Calculated properties

| compound | symmetry | case | method | remark | result |
|---|---|---|---|---|---|
| monoclinic Ge3 N8 Si3 | #6 | neutral Ge monovacancy (site 1 of 3), supercell of 28 atoms | GGA-PBEsol | - | total magnetic moment per cell 4 Bohr magnetons |
| wolframite InTaO4 | #13 | neutral Ta monovacancy, supercell of 24 atoms | GGA-PBEsol | - | total magnetic moment per cell 5 Bohr magnetons; maximum atom-resolved spin moment 0.927 Bohr magnetons |
| Sc2InN3 | P-3m1 | neutral In vacancy, 48-atom cell | HSE03 | doubtful | total magnetic moment per cell 1.007 Bohr magnetons |
| Li4PH | C2/c | neutral H vacancy, 24-atom cell | DFT-LDA | doubtful: the moment doesn't fit the electron count, so bands are partly filled on this k-mesh | total magnetic moment per cell 0.584 Bohr magnetons; maximum atom-resolved spin moment 0.022 Bohr magnetons |
| orthorhombic Al1 O4 Ta1 | #60 | neutral Ta monovacancy, supercell of 48 atoms | r²SCAN | - | total magnetic moment per cell 5 Bohr magnetons; maximum atom-resolved spin moment 1.027 Bohr magnetons |
| beta-Si3N4 | P63/m | neutral Si vacancy, 42-atom cell | GGA-PBE | doubtful: the moment doesn't fit the electron count, so bands are partly filled on this k-mesh | total magnetic moment per cell 3.788 Bohr magnetons; maximum atom-resolved spin moment 0.651 Bohr magnetons |
| trigonal Al4 Ga1 In1 N6 | #156 | Ti-for-Al substitution (site 3 of 4), site fraction 1/16 | GGA-PBE | doubtful: the moment doesn't fit the electron count, so bands are partly filled on this k-mesh | total magnetic moment per cell 0.819 Bohr magnetons; maximum atom-resolved spin moment 0.398 Bohr magnetons |
| β-Ge3N4 | P63/m | neutral N vacancy (site 1 of 2), 28-atom cell | PBE+D3 | doubtful | total magnetic moment per cell 0.426 Bohr magnetons; maximum atom-resolved spin moment 0.050 Bohr magnetons |
| orthorhombic Al4 Bi2 O9 | #55 | neutral Al monovacancy (6-fold site), supercell of 30 atoms | DFT-LDA | doubtful: the moment doesn't fit the electron count, so bands are partly filled on this k-mesh | total magnetic moment per cell 2.647 Bohr magnetons; maximum atom-resolved spin moment 0.494 Bohr magnetons |
| rhombohedral Li2 Nb1 O6 Ta1 | #146 | neutral Li antisite on the Ta site, supercell of 40 atoms | GGA-PBE | - | total magnetic moment per cell 4 Bohr magnetons; maximum atom-resolved spin moment 0.770 Bohr magnetons |
| monoclinic Cl5 Pa1 | #15 | Hf-for-Pa substitution, doped with 25% hafnium | vdW-DF-cx | - | total magnetic moment per cell 0.999 Bohr magnetons; maximum atom-resolved spin moment 0.331 Bohr magnetons |
| trigonal Al1 In2 P3 | #156 | neutral Al monovacancy, supercell of 24 atoms | GGA-PBE | - | total magnetic moment per cell 1.081 Bohr magnetons; maximum atom-resolved spin moment 0.164 Bohr magnetons |